Task: estimate the B3LYP-D4/C-PCM with no outer waters result for [Sn(C2H3O2)2(H2O)2]⁰(aq) (distorted seesaw, singlet, ligand bound by 2 carboxyl O; ligand, in any protonation state: acetate).
Answer: length of the shortest bond between Sn and a carboxyl O of the ligand 2.198 Å, longest bond distance between Sn and a carboxyl O of the ligand 2.212 Å, shortest bond distance between tin and an aqua ligand 2.454 Å and longest Sn–OH2 bond length 2.601 Å